With HSE06-D3(BJ)//r2SCAN+rVV10, we obtain for the reaction Si3H8(g) → Si2H5* + SiH3* (dissociative adsorption) at two neighbouring top atoms (bare Si and bare Si) on Si(111) with H termination away from the reaction site (A = 1.15 nm² per surface cell) (remark: not checked against measurements) an adsorption energy before reaction (negative if bound) of -0.64 eV and a reaction energy relative to the separated reactants of -3.15 eV.
With RPBE//r2SCAN+rVV10, we obtain for the ligand transfer F* + AlCl(CH3)2 → CH3* + AlFCl(CH3), which hands CH3 to a top Ba atom (originally bonded to 7 F) on (111) BaF₂ surface (surface area of 1.48 nm² per cell) (remark: not checked against measurements) an adsorption energy before reaction (negative if bound) of -1.04 eV, an energy change of reaction, separated reactants to products after desorption of 1.31 eV, a final-state energy before desorption, relative to the separated reactants of -0.02 eV and a desorption energy (E_des) of the gas-phase product of 1.33 eV.
Calculations on the ligand transfer F* + AlCl2(CH3) → Cl* + AlFCl(CH3), which hands Cl to a top Li atom (originally bonded to 5 F) on (100) LiF surface (surface area of 1.18 nm² per cell) with r2SCAN+rVV10 (remark: not checked against measurements) yield an adsorption energy before reaction (negative if bound) of -1.67 eV, an energy change of reaction, separated reactants to products after desorption of 0.05 eV, a final-state energy before desorption, relative to the separated reactants of -1.64 eV and a desorption energy (E_des) of the gas-phase product of 1.69 eV.
With rev-vdW-DF2//r2SCAN+rVV10, we obtain for the reaction O-H* + Si3H8 → O-SiH2(SiH3)* + SiH4 (first ligand exchange) on hydroxylated α-Al2O3(0001), with 15.3 bridging OH per nm² (1.37 nm² cell) (remark: not checked against measurements) a reactant adsorption energy (negative if bound) of -0.50 eV, a final-state energy with the by-product desorbed, referenced to the isolated reactants of 0.38 eV, an overall reaction energy at the most favourable site found (isolated reactants → isolated products) of -1.11 eV, a reaction energy ΔE from non-interacting reactants to adsorbed products, desorption not included of 0.08 eV and a desorption energy E_des of the gaseous product of 0.30 eV.